First-principles data

Q: What does scalar-relativistic r2SCAN give for a free pair of neutral potassium and vanadium atoms (pair energy minus the sum of the isolated-atom energies, lowest state found) (remark: not checked against measurements)?
A: The interaction energy at a separation of 0.5 Å is 894.4 eV, the interaction energy at a separation of 0.6 Å is 528.7 eV and the interaction energy at a separation of 0.7 Å is 314.8 eV.

Q: What does scalar-relativistic LDA give for a free pair of neutral chromium and selenium atoms (pair energy minus the sum of the isolated-atom energies, lowest state found) (remark: not checked against measurements)?
A: The interaction energy at a separation of 2 Å is -3.616 eV.

Q: What does scalar-relativistic PBE0 give for a free pair of neutral carbon and iodine atoms (pair energy minus the sum of the isolated-atom energies, lowest state found) (remark: not checked against measurements)?
A: The interaction energy at a separation of 1.1 Å is 41.17 eV, the interaction energy at a separation of 1.2 Å is 24.81 eV, the interaction energy at a separation of 1.3 Å is 14.04 eV, the interaction energy at a separation of 1.4 Å is 7.094 eV, the interaction energy at a separation of 1.5 Å is 2.703 eV and the interaction energy at a separation of 1.6 Å is -0.008 eV.

Q: What does scalar-relativistic Hartree-Fock give for an isolated pair of neutral Cr and Ni atoms (lowest electronic state found, relative to the separate atoms) (remark: not checked against measurements)?
A: The interaction energy at a separation of 0.6 Å is 573.3 eV, the interaction energy at a separation of 0.7 Å is 315.6 eV, the interaction energy at a separation of 0.8 Å is 185.7 eV, the interaction energy at a separation of 0.9 Å is 114.0 eV, the interaction energy at a separation of 1 Å is 71.68 eV and the interaction energy at a separation of 1.1 Å is 46.37 eV.

Task: estimate the scalar-relativistic LDA result for a free pair of neutral potassium and gallium atoms (pair energy minus the sum of the isolated-atom energies, lowest state found) (remark: not checked against measurements).
Answer: interaction energy at a separation of 1.1 Å 62.35 eV, interaction energy at a separation of 1.2 Å 41.76 eV, interaction energy at a separation of 1.3 Å 28.13 eV, interaction energy at a separation of 1.4 Å 19.14 eV, interaction energy at a separation of 1.5 Å 13.16 eV and interaction energy at a separation of 1.6 Å 9.140 eV

Q: What does scalar-relativistic PBE0 give for a free pair of neutral boron and sodium atoms (pair energy minus the sum of the isolated-atom energies, lowest state found) (remark: not checked against measurements)?
A: The interaction energy at a separation of 0.6 Å is 101.3 eV, the interaction energy at a separation of 0.7 Å is 59.93 eV, the interaction energy at a separation of 0.8 Å is 37.24 eV, the interaction energy at a separation of 0.9 Å is 24.39 eV, the interaction energy at a separation of 1 Å is 16.77 eV and the interaction energy at a separation of 1.1 Å is 11.97 eV.

Q: What does scalar-relativistic MP2 give for a free pair of neutral magnesium and scandium atoms (pair energy minus the sum of the isolated-atom energies, lowest state found) (remark: not checked against measurements)?
A: The interaction energy at a separation of 2 Å is 3.279 eV and the interaction energy at a separation of 2.2 Å is 2.139 eV.

Q: What does scalar-relativistic LDA give for a free pair of neutral scandium and barium atoms (pair energy minus the sum of the isolated-atom energies, lowest state found) (remark: not checked against measurements)?
A: The interaction energy at a separation of 2 Å is 2.556 eV, the interaction energy at a separation of 2.2 Å is 0.417 eV, the interaction energy at a separation of 2.4 Å is -0.555 eV and the interaction energy at a separation of 2.6 Å is -0.987 eV.